Simulation summary

- ordered AlP0.75As0.25 (space group Amm2, orthorhombic), point defect Pb_Al (next to 1 As and 3 P), 1 out of 16: r²SCAN+rVV10 (remark: doubtful: it includes the strain energy of another functional's geometry) substitution energy 2.69 eV